Calculated properties

When YMnC2 in P63/mmc is calculated with r2SCAN meta-GGA, the interband ε_2 averaged over 800–2500 nm is 14.